Formula	Case	Functional	Remark	Result
amorphous indium gallium zinc oxide with an atomic ratio of In:Ga:Zn = 1:4:1	O atom (of a hydroxyl; neighbours Ga at 1.89 Å (which has 3 O), In at 2.22 Å (6 O); H at 0.983 Å; 0.98 Å from the defect) at an O vacancy holding two H (charge +2; as one H on metal and a hydroxyl; the missing O was bonded to 3 Ga; nearest metals Ga at 1.5 Å, Zn at 2.9 Å, Ga at 3.0 Å, Ga at 3.0 Å and Ga at 3.0 Å)	r²SCAN	such values missed their lab check; a learned potential made the glass; includes a lasting rearrangement of the glass; the sign means little, as η is near 1	quadrupole coupling C_Q of ¹⁷O 4.77 MHz; field-gradient asymmetry η 0.86
amorphous In-Ga oxide (In:Ga = 1:2)	O atom (bonded to 3 In and 1 Ga; 2.70 Å from the defect) at an O vacancy holding one H (charge -1; as H on metal; the missing O was bonded to 3 In and 1 Ga; nearest metals Ga at 1.8 Å, In at 2.2 Å, In at 2.4 Å, In at 2.7 Å and Ga at 2.8 Å)	r²SCAN	such values missed their lab check; a learned potential made the glass; metals trap two of the electrons, and in HSE06 such forms are almost never as stable as charge +1; includes a lasting rearrangement of the glass; the sign means little, as η is near 1	quadrupole coupling C_Q of ¹⁷O -1.69 MHz; field-gradient asymmetry η 0.96
amorphous indium gallium zinc oxide with an atomic ratio of In:Ga:Zn = 3:2:1	O atom (bonded to 1 In, 1 Ga and 2 Zn; 3.67 Å from the defect) at interstitial H (charge +1; as a hydroxyl; nearest metals Ga at 2.2 Å, Ga at 2.4 Å, Zn at 2.5 Å, In at 3.0 Å and In at 3.0 Å)	HSE06 on r²SCAN geometries	such values missed their lab check; a learned potential made the glass; the sign means little, as η is near 1	quadrupole coupling C_Q of ¹⁷O 2.33 MHz
amorphous In-Ga-Zn oxide (In:Ga:Zn = 10:1:1)	O atom (bonded to 3 In and 1 Zn; 3.37 Å from the defect) at an O vacancy holding one H (charge +1; as H on metal; the missing O was bonded to 1 In, 1 Ga and 1 Zn; nearest metals Ga at 1.8 Å, Zn at 2.0 Å, In at 2.2 Å, In at 3.3 Å and In at 3.7 Å)	r²SCAN	such values missed their lab check; a learned potential made the glass; the structure isn't a minimum in HSE06	quadrupole coupling C_Q of ¹⁷O 2.24 MHz; field-gradient asymmetry η 0.31
amorphous indium gallium zinc oxide with an atomic ratio of In:Ga:Zn = 1:2:1	O atom (bonded to 2 In and 1 Ga; 3.83 Å from the defect) at interstitial H (charge -1; as a hydroxyl; nearest metals Ga at 2.3 Å, Ga at 2.3 Å, Zn at 2.8 Å, Zn at 3.0 Å and In at 3.0 Å)	LAK on r²SCAN geometries	such values missed their lab check; a learned potential made the glass; metals trap two of the electrons, and in HSE06 such forms are almost never as stable as charge +1; includes a lasting rearrangement of the glass	quadrupole coupling C_Q of ¹⁷O 3.61 MHz
amorphous indium gallium zinc oxide with an atomic ratio of In:Ga:Zn = 2:1:3	O atom (neighbours Ga at 1.86 Å (which has 4 O), Zn at 2.00 Å (4 O), In at 2.17 Å (6 O), In at 2.57 Å (4 O); 3.58 Å from the defect) at an O vacancy holding one H (charge -1; as H on metal; the missing O was bonded to 1 In and 2 Zn; nearest metals Zn at 1.2 Å, In at 1.8 Å, Zn at 2.0 Å, Zn at 3.2 Å and Zn at 3.3 Å)	LAK on r²SCAN geometries	such values missed their lab check; a learned potential made the glass; it may ionize in a larger cell; metals trap two of the electrons, and in HSE06 such forms are almost never as stable as charge +1	quadrupole coupling C_Q of ¹⁷O 2.12 MHz; field-gradient asymmetry η 0.29
amorphous Ga-Zn-O with Ga:Zn = 1:1	O atom (bonded to 2 Ga and 2 Zn at 1.89 to 2.14 Å), defect-free, quenched sample 7	LAK on r²SCAN geometries	such values missed their lab check; a learned potential made the glass	quadrupole coupling C_Q of ¹⁷O -3.28 MHz
amorphous InGaZnO4 of low density (5.53 g/cm³)	O atom (bonded to 2 In and 1 Ga; 3.63 Å from the defect) at interstitial H (charge +1; as a hydroxyl; nearest metals In at 2.7 Å, In at 2.8 Å, In at 3.0 Å, Ga at 3.2 Å and Ga at 3.3 Å)	HSE06 on r²SCAN geometries	such values missed their lab check; a learned potential made the glass; includes a lasting rearrangement of the glass	quadrupole coupling C_Q of ¹⁷O 5.26 MHz
amorphous In-Ga-Zn oxide (In:Ga:Zn = 2:3:1)	O atom (bonded to 1 In, 1 Ga and 1 Zn; 3.43 Å from the defect) at an O vacancy (charge 0; the missing O was bonded to 1 In and 2 Ga; nearest metals In at 1.3 Å, Ga at 1.8 Å, Ga at 2.4 Å, In at 3.3 Å and Zn at 3.5 Å)	r²SCAN	such values missed their lab check; a learned potential made the glass	quadrupole coupling C_Q of ¹⁷O 4.59 MHz; field-gradient asymmetry η 0.11
amorphous In-Ga-O with In:Ga = 2:1	O atom (bonded to 1 In and 3 Ga; to 1 In and 2 Ga without the defect; 1.59 Å from the defect) at an O vacancy (charge +2; the missing O was bonded to 2 In and 2 Ga; nearest metals In at 1.8 Å, Ga at 2.1 Å, In at 2.2 Å, Ga at 2.6 Å and Ga at 3.4 Å)	LAK on r²SCAN geometries	such values missed their lab check; a learned potential made the glass; includes a lasting rearrangement of the glass; the sign means little, as η is near 1	quadrupole coupling C_Q of ¹⁷O 3.74 MHz
amorphous Ga-Zn-O with Ga:Zn = 1:5	O atom (bonded to 4 Zn; 3.07 Å from the defect) at an O vacancy holding one H (charge +1; as H on metal; the missing O was bonded to 1 Ga and 2 Zn; nearest metals Ga at 1.7 Å, Zn at 1.9 Å, Zn at 2.1 Å, Ga at 3.2 Å and Zn at 3.2 Å)	r²SCAN	such values missed their lab check; a learned potential made the glass	quadrupole coupling C_Q of ¹⁷O -2.00 MHz; field-gradient asymmetry η 0.54
amorphous In-Ga oxide (In:Ga = 1:5)	O atom (bonded to 1 In and 2 Ga at 1.85 to 2.14 Å), defect-free, quenched sample 4	r²SCAN with semicore states	such values missed their lab check; a learned potential made the glass; the sign means little, as η is near 1	quadrupole coupling C_Q of ¹⁷O 4.30 MHz
amorphous In-Zn oxide (In:Zn = 2:1)	O atom (bonded to 3 In and 1 Zn; 3.60 Å from the defect) at interstitial H (charge -1; as a hydroxyl; nearest metals Zn at 2.5 Å, Zn at 2.6 Å, In at 2.7 Å, In at 2.8 Å and In at 2.9 Å)	r²SCAN	such values missed their lab check; a learned potential made the glass; metals trap two of the electrons, and in HSE06 such forms are almost never as stable as charge +1; includes a lasting rearrangement of the glass	quadrupole coupling C_Q of ¹⁷O 2.34 MHz; field-gradient asymmetry η 0.55
amorphous In-Ga-Zn oxide (In:Ga:Zn = 3:1:2)	O atom (bonded to 2 In, 1 Ga and 1 Zn; 3.22 Å from the defect) at an O vacancy (charge 0; the missing O was bonded to 3 In; nearest metals In at 1.9 Å, In at 1.9 Å, In at 2.3 Å, Zn at 3.5 Å and Zn at 3.5 Å)	HSE06 on r²SCAN geometries	such values missed their lab check; a learned potential made the glass; the sign means little, as η is near 1	quadrupole coupling C_Q of ¹⁷O 1.99 MHz
amorphous In-Zn-O with In:Zn = 5:1	O atom (bonded to 2 In and 1 Zn; to 3 In and 1 Zn without the defect; 2.44 Å from the defect) at interstitial H (charge -1; as H on metal; nearest metals In at 1.9 Å, In at 2.0 Å, Zn at 2.7 Å, In at 2.9 Å and In at 3.5 Å)	r²SCAN	such values missed their lab check; a learned potential made the glass; usually not the lowest form at this charge; includes a lasting rearrangement of the glass; the sign means little, as η is near 1	quadrupole coupling C_Q of ¹⁷O 2.96 MHz; field-gradient asymmetry η 1
amorphous In-Zn-O with In:Zn = 1:5	O atom (bonded to 4 Zn at 1.91 to 2.11 Å), defect-free, quenched sample 4	LAK on r²SCAN geometries	such values missed their lab check; a learned potential made the glass	quadrupole coupling C_Q of ¹⁷O 3.58 MHz
amorphous Ga2O3	O atom (bonded to 3 Ga; 3.69 Å from the defect) at interstitial H (charge -1; as a hydroxyl; nearest metals Ga at 2.4 Å, Ga at 2.6 Å, Ga at 2.6 Å, Ga at 2.7 Å and Ga at 2.8 Å)	r²SCAN	such values missed their lab check; a learned potential made the glass; metals trap two of the electrons; includes a lasting rearrangement of the glass	quadrupole coupling C_Q of ¹⁷O 5.45 MHz; field-gradient asymmetry η 0.15
amorphous indium gallium zinc oxide with an atomic ratio of In:Ga:Zn = 1:1:2	O atom (bonded to 1 Ga and 3 Zn; 3.36 Å from the defect) at an O vacancy (charge +2; the missing O was bonded to 1 Ga and 3 Zn; nearest metals Zn at 1.7 Å, Zn at 2.4 Å, Ga at 2.4 Å, Zn at 3.0 Å and Ga at 3.3 Å)	HSE06 on r²SCAN geometries	such values missed their lab check; a learned potential made the glass; includes a lasting rearrangement of the glass	quadrupole coupling C_Q of ¹⁷O 4.07 MHz
amorphous Ga-Zn-O with Ga:Zn = 5:1	O atom (bonded to 3 Ga at 1.85 to 1.96 Å), defect-free, quenched sample 6	LAK on r²SCAN geometries	such values missed their lab check; a learned potential made the glass	quadrupole coupling C_Q of ¹⁷O 3.32 MHz
amorphous In-Ga-O with In:Ga = 1:1	O atom (bonded to 3 In and 1 Ga at 1.99 to 2.26 Å) (the lower in coupling of 2 such), defect-free, quenched sample 6	LAK on r²SCAN geometries	such values missed their lab check; a learned potential made the glass	quadrupole coupling C_Q of ¹⁷O -1.78 MHz
amorphous In-Ga oxide (In:Ga = 3:1)	O atom (bonded to 4 In at 2.11 to 2.58 Å), defect-free, quenched sample 7	r²SCAN with semicore states	such values missed their lab check; a learned potential made the glass	quadrupole coupling C_Q of ¹⁷O 3.48 MHz
amorphous In-Zn-O with In:Zn = 1:2	O atom (bonded to 2 In and 2 Zn; 3.85 Å from the defect) at interstitial H (charge -1; as H on metal; nearest metals Zn at 1.8 Å, In at 1.9 Å, In at 2.3 Å, Zn at 2.8 Å and Zn at 3.2 Å)	HSE06 on r²SCAN geometries	such values missed their lab check; a learned potential made the glass; usually not the lowest form at this charge; includes a lasting rearrangement of the glass	quadrupole coupling C_Q of ¹⁷O -2.60 MHz
amorphous Ga-Zn-O with Ga:Zn = 2:1	O atom (bonded to 2 Ga and 1 Zn; 3.51 Å from the defect) at interstitial H (charge +1; as a hydroxyl; nearest metals Ga at 2.4 Å, Ga at 2.6 Å, Zn at 2.6 Å, Ga at 2.6 Å and Zn at 3.2 Å)	r²SCAN	such values missed their lab check; a learned potential made the glass	quadrupole coupling C_Q of ¹⁷O 3.38 MHz; field-gradient asymmetry η 0.10
amorphous In-Ga-Zn oxide (In:Ga:Zn = 1:3:6)	O atom (bonded to 1 Ga and 3 Zn; 3.24 Å from the defect) at an O vacancy with one H 2.5 Å away (charge -1; as H on metal; the missing O was bonded to 1 Ga and 2 Zn; the metals nearest to the vacant site are Zn at 1.3 Å, Ga at 1.7 Å, Ga at 2.8 Å, Zn at 2.9 Å and Zn at 3.4 Å)	HSE06 on r²SCAN geometries	such values missed their lab check; a learned potential made the glass; metals trap two of the electrons, and in HSE06 such forms are almost never as stable as charge +1	quadrupole coupling C_Q of ¹⁷O 4.58 MHz